First-principles data

| formula | space group | system | functional | remark | result | expt. |
|---|---|---|---|---|---|---|
| HfTaMoC3 | No. 164 | under uniaxial strain of -0.75% in the [11-20] direction | DFT-r2SCAN | - | mean transverse strain ε_trans 0.179 % | - |
| B2 TiRu | - | - | DFT-PBEsol | - | C44 94.10 GPa | - |
| Bi2O3 | Fd-3m | +0.5% biaxial strain in the (111) plane | DFT (LDA) | - | calculated energy band gap 2.21 eV | unstrained Bi2O3 (P21/c): band gap 2.8 eV (approximate) |
| YSn2Pb | P4/mmm | - | DFT-PBE | - | volume per atom 27.4 Å3/atom | - |
| CuAu-ordered Ga2AsSb | - | under biaxial strain of +1.2% in the (001) plane | PBE0 | doubtful: the run may have ended in a false, metastable or unconverged electronic or spin state | calculated minimum direct band gap 0.171 eV | unstrained GaAs0.5Sb0.5 (alloy, F-43m): band gap 0.81 eV |
| Bi3SbTe6 | No. 160 | under biaxial strain of +1% in the (0001) plane | GFN1-xTB (tight binding) | - | volume per atom 30.4 Å3/atom | - |
| InLiO | No. 123 | - | DFT-PBEsol | - | a-axis lattice constant 2.981 Å; cell length c 4.459 Å; density ρ 5.772 g/cc; mean nearest-neighbour distance 2.148 Å | - |
| TaNbMo3 | No. 8 | under uniaxial strain of -2% in the [010] direction | rev-vdW-DF2 | - | volume per atom 16.3 Å3/atom | - |